DFT results

| Formula | Symmetry | System | Functional | Remark | Lowest eigenvalue of the saddle-point elastic dipole tensor relative to the orientation-averaged ground state (positive for lattice expansion) [eV] | Intermediate principal value of the saddle-point elastic dipole tensor relative to the orientation-averaged ground state (positive = expansive) [eV] | Highest principal value of the activation elastic dipole tensor (saddle point minus orientation-averaged ground state, positive for expansion) [eV] |
|---|---|---|---|---|---|---|---|
| fluorite-type CoSi2 | Fm-3m | O migration by the interstitial mechanism, path: the lowest for long-range travel | DFT-r2SCAN | not checked against measurements | -4.6 | -1.6 | 6.7 |
| wurtzite AlN | P63mc | Si migration by the interstitial mechanism, path: the lowest for long-range travel within one plane, charge +4 | DFT-r2SCAN | depends on the cell's size; a rival form or path lies close; not checked against measurements | 7.0 | 7.9 | 16.4 |
| bixbyite indium(III) oxide | Ia-3 | Ge interstitial migration, path: the lowest for long-range travel, charge +2 | DFT-PBEsol | a rival form or path lies close; not checked against measurements | -2.6 | 0.1 | 12.3 |
| monoclinic gallium(III) oxide | - | diffusion of the Be_Ga-v_Ga complex, path: the lowest for long-range travel along one line, charge -4 | DFT-PBEsol | the pair may not be bound; a rival form or path lies close; not checked against measurements | -3.6 | 1.9 | 8.8 |